formula & symmetry & system & theory & result \\
\hline
Zr4Ta2C5 & C2/m & S substituting for C (site 2 of 3), 1 in 15 & r²SCAN+SOC & DOS near EF (about ±0.4 eV) 0.282 states/eV per atom \\
MgZr4Cu & No. 123 & neutral Va(Cu), 24-atom cell & r²SCAN & DOS near EF (about ±0.4 eV) 0.771 states/eV per atom \\
La2MnIr3Si4 & No. 21 & - & r²SCAN & DOS near EF (about ±0.4 eV) 0.589 states/eV per atom; spin polarization near the Fermi level -1.01 %; maximum site-projected spin moment 3.232 Bohr magnetons \\
Ir7Ga & No. 225 & Ni(Ir) (next to 12 Ir), 3.57% Ni & HSE & DOS near EF (about ±0.4 eV) 0.547 states/eV per atom \\